Computed values

Crystal, Symmetry, Case, Functional, Result
Bi₆Se₄S₂Te₃, "C2/m, No. 12", -, HSE06+D3, calculated band gap 1.5 eV
GeH8, I-4m2, at 1 GPa, vdW-DF, calculated smallest direct gap 6.599 eV